First-principles data

formula, space group, system, theory, remark, result
Sc₄RhPd₃ intermetallic, P4/mmm, "(1 1 0) facet, 6.8 Å thick film", LDA, -, work function 3.53 eV
CuGa3As2Se2, P-4m2, -, PBEsol, -, theoretical gap between filled and empty levels 0.000 eV
AgCl (silver chloride), R3m, "selenium at the chlorine position (site 2 of 4), site fraction 1/16", PBEsol, "doubtful: the moment doesn't fit the electron count, so bands are partly filled on this k-mesh", net spin moment of the cell 0.556 μB; largest spin moment on one atom 0.137 μB
Pd₃CuZn intermetallic, Cmcm, -, vdW-DF-cx, doubtful, density of states within about 0.2 eV of the Fermi level 0.446 states/eV per atom
BiFeAl2O6, R3, "neutral O vacancy (3-fold site), 40-atom cell", r²SCAN, not the ground state; doubtful: a label or description may not fit the structure that was computed, net spin moment of the cell 18 μB; largest spin moment on one atom 3.926 μB
FePt2, I4/mmm, "(001) surface, 5.7 Å film", PBEsol+DMFT, -, largest lasting moment of a d shell in the paramagnet 2.783 μB; largest instantaneous moment of a d shell 2.966 μB
HfZrTi2Se8, C2/m, -, HSE06+D3(BJ), -, theoretical band gap 0.41 eV
CsAgAu2Se2, C2/m, "neutral Ag vacancy, 36-atom cell, from the pure elements", r²SCAN, -, defect formation energy 1.02 eV